Simulation summary

Formula, Symmetry, System, Theory, Relative volume variation [%]
Bi2Sr2CaCu2O8, I4/mmm, at 1.5 GPa, PBE+D3(BJ), -1.668
ordered Ge0.25Si0.75, R3m, pressurized to 3 GPa, PBEsol, -3.132
IrAgCd4Al2, R3m, at 10 GPa, PBEsol, -10.14
ordered InP0.5As0.5, P-4m2, pressurized to 2 GPa, PBE, -3.506
calcite-type ScBO3, -, pressurized to 1.5 GPa, PBE, -0.947
In2GaSeS3, P3m1, pressurized to 1.5 GPa, PBE+D3(BJ), -3.769
ordered SnS1.5Se0.5, P3m1, pressurized to 2 GPa, PBE+D3(BJ), -5.381
NbWAl6, P4/mmm, pressurized to 12 GPa, r2SCAN, -6.857
Cu6SeS5, P3m1, pressurized to 3 GPa, PBE, -3.642
K2ClBr, P4/mmm, at 3 GPa, PBE, -13.38
PbSiP2, P3m1, pressurized to 4 GPa, PBE+D3(BJ), -9.460
ZrTa4C5, R-3m, at 15 GPa, PBE, -4.415
Sr2TiSnO6, P4/mmm, at 6 GPa, PBEsol, -3.219
Nb4AlC3 MAX phase, -, pressurized to 2 GPa, PBEsol, -0.851
ordered Ge1.5Si0.5C, P3m1, pressurized to 8 GPa, r2SCAN, -7.331
NbWMo2Se8, P3m1, pressurized to 8 GPa, PBE+D3(BJ), -10.09
Sc2InAlO6, R3, pressurized to 4 GPa, r2SCAN, -1.955
Ti2CN, R-3m, pressurized to 5 GPa, PBEsol, -1.684
WMoIrO9, P4mm, pressurized to 12 GPa, PBEsol, -4.651
β-Si3N4, -, pressurized to 2 GPa, PBE, -0.837
Ni, I4/mmm, pressurized to 8 GPa, LDA, -2.988
YCuOS, Pmm2, pressurized to 10 GPa, PBEsol, -8.349
AlBN2, P3m1, at 8 GPa, PBEsol, -2.968
LaBiGa2O6, P4/mmm, pressurized to 12 GPa, PBE, -5.883
Ga3B3N5As, P3m1, at 0.5 GPa, r2SCAN+rVV10, -0.363
AlTaSe4, P-6m2, at 0.5 GPa, PBE+D3(BJ), -1.082
MgCu2O3, P4mm, pressurized to 3 GPa, rev-vdW-DF2, -9.944
Au4C3, R-3m, pressurized to 7.5 GPa, PBEsol, -4.736
ordered Ta0.5Nb0.5C, P4/mmm, pressurized to 5 GPa, r2SCAN, -1.480
Sn3Si5C4Ge4, P3m1, pressurized to 7.5 GPa, r2SCAN, -6.406
alpha-quartz-type CO2, -, pressurized to 5 GPa, PBEsol, -2.453
CrNiSe2, P-3m1, at 2.5 GPa, PBEsol, -2.234